Computed values

NaLi₂Ta₃O₆ (Cm, no. 8) was studied in r2SCAN (remark: doubtful), where its mean electron mass equals 1.29 m_e.
Within SG4, Sc2InYN4 (P2/m) is found to have a mean electron mass of 0.26 m_e.
Within MGGAC, AuBO₂ (Cc, no. 9) is found to have a mean electron mass of 1.55 m_e.
ScGe₂TaO₈ (I4̄m2, no. 119) was studied in PBEsol, where its mean electron mass equals 1.25 m_e.
Within PBEsol, Hf₂N₂S (P6₃/mmc, no. 194) is found to have a mean electron mass of 0.44 m_e.
Within PBEsol, Cu₂CaSiSe₄ (I4̄2m, no. 121) is found to have a mean electron mass of 0.15 m_e.
Ga₂BAlN₃P (Pm, no. 6) was studied in HSE06, where its mean electron mass equals 0.27 m_e.
Within r2SCAN, Sr₅MgSe₆ (C2/m, no. 12) (remark: doubtful) is found to have a mean electron mass of 0.41 m_e.
Ga2B2AsP3 (Pm) was studied in r2SCAN+SOC, where its mean electron mass equals 0.46 m_e.
ordered ZnS₀.₇₅Se₀.₁₂₅Te₀.₁₂₅ (R3m, no. 160) was studied in r2SCAN, where its mean electron mass equals 0.17 m_e.
Cs₂AsOF₅ (I4mm, no. 107) was studied in HLE17, where its mean electron mass equals 1.69 m_e.
Pb2ZnO3 (Immm) was studied in r2SCAN, where its mean electron mass equals 0.24 m_e.
Within TASK, CsMgAuSeS (C2/m, no. 12) is found to have a mean electron mass of 0.48 m_e.
ordered Y₂Se₁.₅S₀.₅Te (C2, no. 5) was studied in PBEsol (remark: doubtful), where its mean electron mass equals 0.36 m_e.
Within BEEF-vdW, InSnS₃ (P3̄1m, no. 162) is found to have a mean electron mass of 0.19 m_e.
Within PBEsol, Hf₂ZrPtS₈ (C2/m, no. 12) (remark: doubtful: the gap is so narrow that the bands may be inverted) is found to have a mean electron mass of 0.41 m_e.
Within PBEsol, Sr₂CaSnTe₃Se (Pm, no. 6) (remark: doubtful) is found to have a mean electron mass of 0.39 m_e.
Rb₂ZrCl₄Br₂ (I4/mmm, no. 139) was studied in GAM (remark: doubtful), where its mean electron mass equals 2.13 m_e.
Within r2SCAN, ZnTiN2 (I-42d) is found to have a mean electron mass of 0.73 m_e.
Within SOGGA, YSbO4 (I41/amd) is found to have a mean electron mass of 0.39 m_e.
Within PBEsol, InAl₂P₂N (I4̄m2, no. 119) is found to have a mean electron mass of 0.08 m_e.
ZnCdSn₃O₈ (Cm, no. 8) was studied in HSE06, where its mean electron mass equals 0.27 m_e.
strontium fluorotitanate (Fm3̄m, no. 225) was studied in LDA (remark: doubtful), where its mean electron mass equals 4.40 m_e.
AlAsSiS (P3m1, no. 156) was studied in r2SCAN+D3(BJ), where its mean electron mass equals 0.52 m_e.
Within PBEsol, Na₂Li₂SrP₂ (R3̄m, no. 166) is found to have a mean electron mass of 0.39 m_e.
Within PBEsol, Mg₆CdO₇ (Immm, no. 71) is found to have a mean electron mass of 0.36 m_e.
B₂NP (P4̄m2, no. 115) was studied in GFN1-xTB (tight binding) (remark: doubtful), where its mean electron mass equals 0.62 m_e.
Within rVV10, YZnNS (R3̄m, no. 166) is found to have a mean electron mass of 0.17 m_e.
Within PBEsol, ordered K₀.₅Na₀.₅ZnAs (P3̄m1, no. 164) is found to have a mean electron mass of 0.05 m_e.
Within r2SCAN, K₂YTlI₆ (R3, no. 146) is found to have a mean electron mass of 0.88 m_e.
MgCu₂SiTe₃Se (Cm, no. 8) was studied in MS0 (remark: doubtful), where its mean electron mass equals 0.34 m_e.
BiSb₃Se₂Te₄ (R3m, no. 160) was studied in r2SCAN+D3(BJ) (remark: doubtful: the gap is so narrow that the bands may be inverted), where its mean electron mass equals 0.10 m_e.